DFT results

1. ScRu2P2 (space group I4/mmm): rSCAN density of states within about 0.2 eV of the Fermi energy 0.367 states/eV per atom
2. ZrTiBSe (space group P-6m2): r2SCAN density of states within about 0.2 eV of the Fermi energy 0.475 states/eV per atom